First-principles data

With transition-state theory on rev-vdW-DF2//r²SCAN+rVV10, we obtain for the reaction O-WCl4* + H2S → O-WCl3(SH)* + HCl (co-reactant's ligand exchange; following O-H* + WCl5 → O-WCl4* + HCl; the grafted W is bonded to one O and one OH of the surface) on α-cristobalite SiO2(101) with 4.9 Q3 silanols (single Si-OH) per nm² (1.63 nm² surface cell) (remark: r2SCAN+rVV10 missed its lab check on barriers; the products lie above the transition state; the saddle may be that of another motion) a log10 of the rate of crossing the barrier in s⁻¹ (from the gas at 1 Torr, per free site, 100 °C) of 3.0, a log10 of the rate of crossing the barrier in s⁻¹ (from the gas at 1 Torr, per free site, 200 °C) of 2.9, a log10 of the rate of crossing the barrier in s⁻¹ (from the gas at 1 Torr, per free site, 300 °C) of 2.9, a log10 of the rate of crossing the barrier in s⁻¹ (from the gas at 1 Torr, per free site, 400 °C) of 2.9, a log10 of the rate constant of crossing the barrier in s⁻¹ (from the adsorbed state, 100 °C) of 3.5 and a log10 of the rate constant of crossing the barrier in s⁻¹ (from the adsorbed state, 200 °C) of 5.5.

Calculations on Sn on Ti's site in Ti3SiC2 (P63/mmc) (the lowest of the inequivalent sites) with RPBE on r²SCAN geometries (remark: not checked against measurements) yield a solution energy (against bulk Sn and bulk Ti) of 4.73 eV.

Calculations on Si2H6* → SiH3SiH2* + H* on Co/Si-terminated CoSi(100) with 3.4 preadsorbed CH2CHCH2 per nm² (surface cell area 1.17 nm²) with harmonic transition-state theory on rev-vdW-DF2 (remark: this method missed its lab check on clean surfaces' barriers; the layer rearranges into a higher form than its reference, and a lower one may exist; an adsorbed state may be short-lived; it may split as it lands) yield a log10 of the forward rate constant in s⁻¹ (200 °C) of 12.7, a log10 of the forward rate constant in s⁻¹ (300 °C) of 12.8 and a log10 of the forward rate constant in s⁻¹ (400 °C) of 12.9.

With PBE0-D3(BJ)//ωB97X-D3(BJ), we obtain for the gas-phase reaction SnCl4 + CH3CH2OH → Sn(CH3CH2O)Cl3 + HCl (remark: the same calculation in ωB97M-V missed its lab check on activation energies; the saddle lies below the separated products) an activation enthalpy at 298 K (from separated reactants, singlet path) of 36.2 kJ/mol.

With ωB97X-D3(BJ), we obtain for gaseous ScEt2(OH)⁺ (doublet, cation of: diethyl(hydroxo)scandium) a Hirshfeld charge on the Sc atom of 0.74 e, a least positive Hirshfeld charge on one ethyl ligand of 0.03 e, a most positive Hirshfeld charge on one ethyl ligand of 0.43 e, a Hirshfeld charge on the hydroxo ligand of -0.19 e, a Hirshfeld spin population on the Sc atom of 0.12 and a lowest Hirshfeld spin population on one ethyl ligand of 0.01.

With rev-vdW-DF2, we obtain for the reaction 11/8 Mo5Si3(s) + MoOCl4(g) → 21/8 Mo3Si(s) + 1/2 SiO2(s) + SiCl4(g) (remark: this method missed its lab check, putting depositions too far uphill) an electronic reaction energy of -3.15 eV, a reaction free energy with each gas at 1 bar (200 °C) of -2.91 eV, a reaction free energy with each gas at 1 bar (300 °C) of -2.87 eV and a reaction free energy with each gas at 1 bar (400 °C) of -2.82 eV.

Calculations on substitutional scandium on the silicon site in sinoite (disilicon dinitride oxide) (most stable geometry for each charge state) with HSE06 (remark: not checked against measurements) yield a transition level above valence band (+1/0) of 0.08 eV, a pressure coefficient of the transition level's height above the valence band (+1/0) of 15 meV/GPa and a pressure coefficient of the transition level's depth below the conduction band (+1/0) of 43 meV/GPa.

Calculations on the oxygen recoil atom in hafnium dioxide (monoclinic baddeleyite, a < b < c, β = 99°, PKA coordinated by 3 Hf, 192-atom supercell at 0 K, recoil direction about 3° from [010] and 40° from the direction to a bonded neighbor, impact parameter 1.2 Å to the O atom 2.5 Å ahead) with r²SCAN molecular dynamics yield a farthest excursion of the struck atom (after a recoil of 11.9 eV) of 2.13 Å, a farthest excursion of the struck atom (after a recoil of 14.3 eV) of 2.40 Å, a farthest excursion of the struck atom (after a recoil of 17.2 eV) of 2.69 Å, a farthest excursion of the struck atom (after a recoil of 20.6 eV) of 3.35 Å, a farthest excursion of the struck atom (after a recoil of 22.6 eV) of 4.26 Å and a farthest excursion of the struck atom (after a recoil of 24.8 eV) of 4.61 Å.

With rev-vdW-DF2, we obtain for the elementary step AlHCl2* → AlHCl* + Cl* at the Al/Ru-terminated (110) surface of RuAl (remark: this method missed its lab check) an activation barrier from the adsorbed reactant of 0.14 eV and an energy of the transition state relative to the gas-phase reactant of -2.78 eV.

With rev-vdW-DF2, we obtain for an ordered monolayer of the alcohol C12H26O (R-OH → RO* + H*, R = dodecyl, H* on a surface anion) on clean rutile SnO2(110) (1-molecule cell, 2.33 molecules/nm²) (remark: not checked against measurements; sensitive to the slab's thickness) a reaction energy per molecule (from the uncoated surface and the gas, negative if favourable) of -2.74 eV and a reaction energy per area (from the uncoated surface and the gas, negative if favourable) of -6.4 eV/nm².

Calculations on a Zn atom (neighbours O at 1.98, 2.02 and 2.04 Å; H at 1.67 Å; nearest metal Zn at 2.86 Å; 1.67 Å from the defect) at an O vacancy holding one H (charge -1; as H on metal; the missing O was bonded to 1 Ga and 3 Zn; nearest metals Zn at 1.5 Å, Ga at 1.7 Å, Zn at 2.0 Å, Zn at 2.3 Å and Ga at 3.4 Å) in amorphous In-Ga-Zn-O (In:Ga:Zn = 1:3:6) with HSE06 ΔSCF on r²SCAN geometries (remark: not checked against measurements; a learned potential made the glass; metals trap two of the electrons, and in HSE06 such forms are almost never as stable as charge +1; without the cell's charged background, about 0.2 eV higher per unit of positive charge) yield a core-level Zn 2p binding-energy shift (relative to its element's mean in the defect-free film) of 0.45 eV.

Calculations on an In atom (bonded to 4 O at 2.03 to 2.11 Å) in glassy In2O3 (defect-free, melt-quenched sample 7) with HSE06 on r²SCAN geometries (remark: such values missed their lab check, which had only other elements; a learned potential made the glass) yield a quadrupole coupling C_Q of ¹¹⁵In of -297 MHz.

Calculations on Mo-O bond breaking by HF2⁻(aq) in MoO3 modeled as a MoO2(OH)-OMoO2OH cluster (pathway with the entering group first bound to the metal, at 1 M etchant with 4 more explicit waters) with ωB97M-V/SMD//B3LYP-D4 (remark: this method missed its lab check; includes the metal's uptake of water; the metal may hold too few waters; forms with a further bridge, which can be much lower, were left out) yield a Gibbs energy of the reactant complex relative to the separated reactants (25 °C) of -9.2 kJ/mol, a Gibbs energy of the first transition state relative to the separated reactants (Mo-F forms, 25 °C) of 2.8 kJ/mol, a Gibbs energy of the first intermediate relative to the separated reactants (with the bond whole and a new group other than water on the metal, 25 °C) of -40.6 kJ/mol, a Gibbs energy of the second transition state relative to the separated reactants (Mo-F forms and H transfer, 25 °C) of -14.8 kJ/mol, a Gibbs energy of the second intermediate relative to the separated reactants (with the bond whole and a new group other than water on the metal, 25 °C) of -42.2 kJ/mol and a Gibbs energy of the third transition state relative to the separated reactants (H transfer, 25 °C) of -34.2 kJ/mol.

Calculations on substitutional tin on the gallium site neighboring a missing zinc atom in indium gallium zinc oxide (P2/m) (ordered-cation model, N↑ − N↓ equivalent to 1 μB at q = 0 and 0 μB at q = -1) with HSE06 + one-dimensional multiphonon theory (remark: one charge is never the lowest (negative U); the carrier changes its orbital on the way; from an extrapolated curve; near or past the s-wave limit, so it only shows fast capture; such values missed their lab check badly, and real capture can be far faster) yield a direct multiphonon capture cross-section at 300 K (hole capture at charge -1) of 6.7e-13 cm², a direct multiphonon capture cross-section at 150 K (hole capture at charge -1) of 1.5e-12 cm², a direct multiphonon capture cross-section at 450 K (hole capture at charge -1) of 3.9e-13 cm², a direct multiphonon capture coefficient at 300 K (hole capture at charge -1) of 5.4e-06 cm³/s and an activation energy of the capture cross-section near 300 K (hole capture at charge -1) of -0.03 eV.

With HSE06 on r²SCAN geometries, we obtain for GaAlAs2 (P-4m2) with C on 6.25% of the As sites (1.4×10²¹ cm⁻³) (ordered alloy, periodic array of neutral dopants, at the undoped r2SCAN lattice, no spin-orbit coupling) (remark: this method missed its lab check) a rise of the absorption edge (undoped host with as many holes in rigid bands) of 0.389 eV, an optical effective mass (undoped host with as many holes in rigid bands) of 0.494 m_e and a unscreened plasma energy (undoped host with as many holes in rigid bands) of 1.95 eV.

Calculations on a shorted capacitor of polar (Pca21) HfO2 (001) between RhAl(110) electrodes (8 cation planes thick, CsCl-type RhAl strained to fit the film, abrupt single-domain model, polarization counted from cubic fluorite) with TASK on r²SCAN+rVV10 geometries (remark: not checked against measurements) yield an out-of-plane electric field in the film (negative if it opposes the polarization) of 4.0 MV/cm.

Calculations on an O atom (bonded to 2 Ga and 1 Zn; 3.39 Å from the defect) at an O vacancy (charge +2; the missing O was bonded to 2 Ga and 1 Zn; nearest metals Ga at 2.5 Å, Zn at 2.7 Å, Ga at 2.7 Å, Ga at 2.9 Å and Ga at 3.1 Å) in amorphous In-Ga-Zn-O (In:Ga:Zn = 1:2:1) with r2SCAN (remark: not checked against measurements; a learned potential made the glass; without the cell's charged background, about 0.2 eV higher per unit of positive charge; with the core hole its sign may differ) yield an initial-state O 1s binding-energy shift (relative to its element's mean in the defect-free film) of 0.33 eV and an initial-state O 1s binding-energy shift (relative to the same atom without the defect) of 0.07 eV.

Calculations on a free-standing (100) slab of polar orthorhombic (Pca21) HfO2 with 6 cation layers (polarization ∥ c, clean 1 × 2 supercell (51 Å²), 1 Zr in place of Hf, outermost cation layer) with r²SCAN on r²SCAN+rVV10 geometries (remark: the same calculation in r2SCAN+rVV10 missed its lab check) yield a segregation energy from the film's middle (negative if favorable) of -0.139 eV per Zr.

Calculations on SiHI2 adsorbed on Si-terminated TaSi2(10-12) precovered with 7.9 CH3 per nm² (1.53 nm² cell) with r²SCAN+rVV10//rev-vdW-DF2 (remark: the same calculation in rev-vdW-DF2 missed its lab check on clean surfaces; the surface itself rearranges; the layer has a lower arrangement that the search missed) yield a formation energy (against HI(g), SiH4(g) and H2(g)) of -2.27 eV.

With LAK on r²SCAN geometries, we obtain for AlP (F-43m) with Te on 3.12% of the P sites (7.6×10²⁰ cm⁻³) (periodic array of neutral dopants, at the undoped r2SCAN lattice, no spin-orbit coupling) (remark: not checked against measurements) a Fermi level above the conduction band edge (undoped host with as many electrons in jellium) of 0.324 eV.

Calculations on substitutional arsenic on the nitrogen site neighboring substitutional cadmium on the gallium site in gallium(III) nitride (charge 0, spin 1/2, about Cs symmetry, nucleus: N with 3 Ga at 1.90 to 1.92 Å and 1 Cd at 2.12 Å, 3.47 Å from the atom with the most spin, mean of 3 alike) with DD-PBE0 on HSE06 geometries yield an isotropic ¹⁴N hyperfine coupling a of 4.90 MHz, an axial ¹⁴N hyperfine coupling b (A∥ = a + 2b) of 3.74 MHz, a quadrupole coupling eQVzz/h of ¹⁴N of -0.65 MHz and a net spin on the atom (in its Voronoi cell) of 0.068 electrons.

With HSE06 on r²SCAN geometries, we obtain for an O atom (of a hydroxyl; neighbours Zn at 1.97 Å (which has 4 O), Zn at 2.04 Å (4 O), Zn at 2.12 Å (5 O); H at 0.987 Å; 0.99 Å from the defect) at interstitial H (charge +1; as a hydroxyl; nearest metals Zn at 2.4 Å, Zn at 2.4 Å, Zn at 2.5 Å, Zn at 2.5 Å and Zn at 2.7 Å) in amorphous Ga-Zn-O with Ga:Zn = 1:5 (remark: such values missed their lab check; a learned potential made the glass) a quadrupole coupling C_Q of ¹⁷O of -5.21 MHz and a field-gradient asymmetry η of 0.20.

With DD-PBE0 on r²SCAN+rVV10 geometries, we obtain for rocksalt MgO with 2 Ge_Mg and 2 V_Mg per 16 f.u. (most stable of the configurations tested, unstressed P4mm structure) (remark: not checked against measurements) a calculated band gap of 6.15 eV.

With r²SCAN+rVV10, we obtain for antipolar orthorhombic (Pbca) Hf0.5Zr0.5O2 with Al on 9.38% of the cation sites and V on 9.38% of the cation sites (stress-free, one quasi-random Hf13Zr13Al3V3O64 cell) (remark: not checked against measurements) a shortest edge of the pseudocubic cell of 4.958 Å, a middle edge of the pseudocubic cell of 5.053 Å and a longest edge of the pseudocubic cell of 5.187 Å.